First-principles data

Within PET-OMat-S (machine-learned potential), ordered Hf0.5Zr0.5O2 in I-4m2, no. 119 is found to have a volume per atom of 14.4 Å³ per atom.